Simulation summary

## transition state of the gas-phase ligand exchange Ni(CH2CHCH2)Cp + SiF4 → NiCpF + SiF3CH2CHCH2, triplet pathway, step 1 of 2
ωB97X-D3(BJ) results
Ni-C bond length (bond that breaks during the reaction): 2.01 angstrom
Mayer bond order for the nickel–carbon bond that undergoes cleavage in the reaction: 0.95
Si-F bond length (bond that breaks during the reaction): 1.61 angstrom
Mayer bond order for the silicon–fluorine bond that undergoes cleavage in the reaction: 1.00
Ni–F distance (bond formed in the reaction): 2.35 angstrom
Ni-F Mayer bond order (bond formed by the reaction): 0.11